Calculated properties

Within HSEsol, MgPd3Cu2 in P-3m1 is found to have a theoretical bandgap of 0.00 eV.